Calculated properties

DFT (PBEsol) run on Pt2Cu, (001)-oriented slab, around 11 angstroms thick, outermost platinum swapped out for nickel finished: vacuum work function = 4.9 eV
mBEEF run on CrPt5, (010)-oriented slab, ~12 Å thick finished: vacuum work function = 5.6 eV
optB88-vdW run on MgLa2IrO6, (010)-oriented slab, around 8 angstroms thick, outermost oxygen swapped out for selenium finished: vacuum work function = 4.7 eV
hybrid DFT (HSE06) run on RuIr4 (110) surface in I4/m, d_slab = 17.1 Å finished: vacuum work function = 5.0 eV
DFT (r2SCAN) run on ordered Sn0.5Ge0.5Se2, antimony-for-tin substitution (Sb_Sn) in a sheet, x_Sb = 25% finished: vacuum work function = 5.5 eV
HSE03 run on AuCu2NiSn2 (100) surface in C2/m, d_slab = 13.0 Å finished: vacuum work function = 4.5 eV
hybrid DFT (HSE06) run on Ru4Rh5 (110) surface in I4/mmm, d_slab = 11.3 Å finished: vacuum work function = 5.3 eV
DFT (r2SCAN) run on ordered Hf0.2Zr0.8Zn (110) surface in P4/mmm, d_slab = 9.3 Å finished: vacuum work function = 4.1 eV
r²SCAN+SOC run on Ta4In (100) surface in C2/m, d_slab = 6.8 Å (remark: doubtful: the cells may differ in a second way, such as a distortion that only some of them made, so their differences needn't come from the stated change) finished: vacuum work function = 3.8 eV
optPBE-vdW run on NiV2Se4, (010)-oriented slab, around 8 angstroms thick, outermost selenium swapped out for tellurium finished: vacuum work function = 5.0 eV
r²SCAN+SOC run on HfTaNb (11-20) surface in P3m1, d_slab = 11.7 Å finished: vacuum work function = 4.6 eV
HSE12s run on ordered Mg2In2.5Ga0.5 (101) surface in P4/mmm, d_slab = 12.8 Å (remark: doubtful: the cells may differ in a second way, such as a distortion that only some of them made, so their differences needn't come from the stated change) finished: vacuum work function = 3.7 eV
r²SCAN+rVV10 run on VNi3 (100) surface in Pmmn, d_slab = 8.1 Å finished: vacuum work function = 5.1 eV
hybrid DFT (HSE06) run on Gd2Au2Sn (100) surface in P4/mbm, d_slab = 3.9 Å finished: vacuum work function = 3.7 eV
DFT (r2SCAN) run on V2FeGa (110) surface in Ama2, d_slab = 9.3 Å finished: vacuum work function = 4.4 eV
DFT (r2SCAN) run on CeOsSi3 in I4mm, (100) surface, 12.5 Å film finished: vacuum work function = 4.2 eV